beta-CsPbBr3, -3% strain applied along the [100] axis
functional: PET-MAD-S 1.6 (machine-learned potential)
elastic strain energy: 2.047 meV per atom
σ_uniaxial (tensile > 0): -0.507 GPa

orthorhombic ordered Zr2ZnIn0.25Ga0.75 (space group Immm), (010) plane strained biaxially by -4.5%, remaining dimensions unchanged
functional: PET-OMAD-S (machine-learned potential)
elastic strain energy: 55.68 meV per atom
average in-plane stress (tensile positive): -11.99 GPa